First-principles data

compound  space group  system  method  surface energy γ [J/m2]
ScGeTe3  R-3  (0001) surface  r2SCAN+rVV10  0.14
BaBiO2(NO3)  Cm  (13-1) surface  r2SCAN meta-GGA  0.40